PBEsol ΔSCF on r²SCAN+rVV10 geometries run on surface-hydroxylated m-ZrO2(-111) (4.5 OH_br/nm²), Zr atom (bonded to 4 N, and to 2 O of the surface) of intact adsorbed Zr(NMe2)4, coverage = 0.75/nm2 (remark: its lab check passed, but had no case like this; its calibration, in a metal, may not carry over; a bond of the surface opens; less sure for a transition metal in a compound) finished: BE(Zr 3d5/2) relative to E_vac of the surface prior to adsorption (single-line experimental calibration) = 185.25 eV
PBEsol ΔSCF on r²SCAN+rVV10 geometries run on hydroxylated monoclinic HfO2(-111), with 2.3 terminal OH and 2.3 bridging OH per nm², Zr atom (in C4H13N2OZr; bonded to O and 2 N, and to 2 O of the surface) of the adsorbed product of the step O-Zr(NMe2)3* + H2O → O-Zr(NMe2)2(OH)* + HNMe2 (earlier: Zr(NMe2)4 binds at O-H and loses NMe2 as HNMe2), coverage 0.76 per nm² (remark: its lab check passed, but had no case like this; its calibration, in a metal, may not carry over; the product may have lower forms; less sure for a transition metal in a compound) finished: BE(Zr 3d5/2) relative to E_vac of the surface prior to adsorption (single-line experimental calibration) = 185.88 eV